Simulation summary

crystal  space group  system  theory  remark  result
zincblende germanium carbide  -  -  GFN1-xTB (tight binding)  -  Poisson's ratio (Hill average) 0.222; Vickers hardness (empirical estimate) 16.39 GPa; longitudinal speed of sound in a polycrystal 7.324 km/s; transverse speed of sound in a polycrystal 4.379 km/s; elastic Debye temperature 623.0 K
WRu3O8  P2/m, monoclinic  biaxial ε∥ = +1.5%, (001) plane  DFT-PBEsol  doubtful: the average over energy may be far from the value at the Fermi level itself, and can even change the other way  density of states within about 0.4 eV of the Fermi level 0.622 states/eV per atom
PbAl2HfO6  R32, rhombohedral  -  DFT-PBE  -  volume 10.7 Å³ per atom
Zr4VCr2N7  C2/m  -  MACE-MPA-0 (machine-learned potential)  -  shear modulus (Hill average) 104.1 GPa; Young's modulus (Hill average) 268.3 GPa; Poisson's ratio (Hill average) 0.289; longitudinal speed of sound in a polycrystal 7.213 km/s; transverse speed of sound in a polycrystal 3.929 km/s; elastic Debye temperature 589.0 K
Nb2VN3  Immm, orthorhombic  -  DFT-PBEsol  -  volume 9.9 Å³ per atom
rock-salt InN  Fm-3m  -  SCAN  -  shear modulus (Hill average) 112.8 GPa; Young's modulus (Hill average) 284.2 GPa; elastic constant C11 310.6 GPa; elastic constant C12 140.7 GPa; elastic constant C44 136.3 GPa
GaAl6Sb7  R3m, rhombohedral  -  MACE-MPA-0+D3(BJ) (machine-learned potential)  -  volume 28.9 Å³ per atom
Li2TaNbO6  R-3  +0.5% uniaxial strain along [11-20]  DFT-PBEsol  -  calculated smallest direct gap 2.957 eV